Simulation summary

Task: estimate the rev-vdW-DF2 result for I2LuO2Y (space group P4mm, tetragonal).
Answer: ΔH_f -2.8 eV/atom

Task: estimate the r2SCAN+rVV10 result for AuN2Ta (space group R-3m, rhombohedral).
Answer: ΔH_f -0.6 eV/atom

Q: What does DFT (r2SCAN) give for AlB2V2 (space group Cmmm, orthorhombic) (spin polarization neglected)?
A: The ΔH_f is -0.6 eV/atom.

Q: What does DFT (r2SCAN) give for Al2CrH6 (space group Fm-3m, cubic)?
A: The ΔH_f is 0.0 eV/atom.

Q: What does r2SCAN+rVV10 give for AgMnO4 (space group I-42m, tetragonal)?
A: The ΔH_f is -1.0 eV/atom.

Experimentally, MnS (F-43m) has a formation enthalpy of -47.6 kcal/mol (β, sphalerite, 298 K).
Q: What does DFT (r2SCAN) give for beta-MnS (space group F-43m)?
A: The ΔH_f is -1.1 eV/atom.

Q: What does optB86b-vdW give for Br2Pd3S4 (space group C2/m, monoclinic)?
A: The ΔH_f is -0.3 eV/atom.

Task: estimate the r2SCAN+rVV10 result for BiI2LaO2 (space group P4mm, tetragonal).
Answer: ΔH_f -2.1 eV/atom

Q: What does r2SCAN+rVV10 give for AgSbI4 (space group P2/m)?
A: The ΔH_f is -0.3 eV/atom.

Q: What does DFT (r2SCAN) give for B4FeY (space group Pbam, orthorhombic)?
A: The ΔH_f is -0.6 eV/atom.

Q: What does r2SCAN+rVV10 give for AgBaClTe (space group P4/nmm, tetragonal)?
A: The ΔH_f is -1.7 eV/atom.

Q: What does r2SCAN+D4 give for HfMoO4(TeO3) (space group P3)?
A: The ΔH_f is -2.3 eV/atom.